Computed values

Crystal	Symmetry	System	Method	Result
Ti₂TaNbAl₁₂	Pmmm, No. 47	neutral tantalum-on-titanium antisite defect, 32-atom cell	r2SCAN	density of states within about 0.4 eV of the Fermi level 0.260 states/eV per atom
Mg₄CdS₅	I-4m2, No. 119	(100) facet, 6.0 Å film	PBEsol	ionization energy 6.01 eV
CaMgGe2Si2	R3m	neutral Ge-on-Si antisite (site 1 of 2), 24-atom cell	PBEsol	density of states within about 0.4 eV of the Fermi level 0.221 states/eV per atom
KO3Br	R3m	(11-20) surface, 8.9 Å film	PBE+D4	surface energy 0.24 J/m²